Calculated properties

PET-OMat-S (machine-learned potential) predicts that monoclinic Nb2W5TaC6 (space group Pm, no. 6) has a K_0 of 308 GPa.

MACE-MPA-0 (machine-learned potential) predicts that monoclinic Zn3Cd2MgO6 (space group C2, no. 5) has a K_0 of 108 GPa.

PBEsol predicts that orthorhombic ordered Cd0.5Zn0.5Se0.75S0.25 (space group Fmm2, no. 42) has a K_0 of 61 GPa.

PBEsol gives trigonal TaHf2C3 (space group P-3m1, no. 164) a K_0 of 285 GPa.